DFT results

Q: What does PET-OMat-S (machine-learned potential) give for ZrNbCu2 in Pmma (remark: without LO-TO splitting)?
A: The maximum zone-center phonon frequency (no LO-TO splitting) is 255 cm^-1.

Q: What does r²SCAN give for trigonal SnPb2Se2Te in P3m1, #156?
A: The effective mass of electrons is 0.14 m_0.